Calculated properties

surface reaction H2O(ads) → OH(ads) + H(ads) on Cp-covered Ir(111) (1.9 Cp nm⁻²), in-plane cell area 1.61 nm²
functional: harmonic transition-state theory on rev-vdW-DF2
remark: this method missed its lab check on clean surfaces' barriers; the layer has a lower arrangement that the search missed; counts from the reactant's rearranged layer; the top may be too high, as its layer is in a higher form than the reactant's
log10 of the reverse rate constant in s⁻¹ at 300 °C, per site at unit coverages: 6.5
common logarithm of the reaction probability per surface collision from the gas phase at 300 °C, layer blocking not included: -5.2

reaction Ru(Me-amd)2(CO)2* → Ru(Me-amd)(CO)2* + Me-amd* on Ru(0001), Me-amd: N,N'-dimethylacetamidinate
functional: harmonic transition-state theory on optB88-vdW//rev-vdW-DF2
remark: the same calculation in rev-vdW-DF2 missed its lab check on barriers; a ligand is bound by another atom than usual; DFT didn't follow the whole path
log10 of the reverse rate constant in s⁻¹ at 300 °C, per site at unit coverages: 5.8

dissociation of adsorbed Si3H8 into adsorbed SiH3SiH2 and SiH3 on the Si-terminated (112) surface of tetragonal MoSi2 carrying 5.6 I atoms per nm², in-plane cell area 1.24 nm²
functional: harmonic transition-state theory on RPBE//rev-vdW-DF2
remark: the surface itself rearranges; the layer rearranges into a higher form than its reference, and a lower one may exist; the barrier may be far too high, as the path may not begin at the reactant's lowest pose; the search may have missed a lower arrangement of the layer; only an estimate, as no saddle converged
log10 of the reverse rate constant in s⁻¹ at 300 °C, per site at unit coverages: -9.3

the reaction SiH3Cl* → SiH3* + Cl* on Co/Si-terminated CoSi(100) precovered with 1.3 iPr-amd per nm², 1.56 nm² cell, iPr-amd: N,N'-diisopropylacetamidinate
functional: harmonic transition-state theory on r2SCAN+rVV10//rev-vdW-DF2
remark: the same calculation in rev-vdW-DF2 missed its lab check on clean surfaces' barriers; the barrier may be too high, as the path starts above the reactants' lowest state; the slab's lower magnetic state isn't used
log10 of the reverse rate constant in s⁻¹ at 300 °C, per site at unit coverages: 4.8
common logarithm of the reaction probability per surface collision from the gas phase at 300 °C, layer blocking not included: 0.0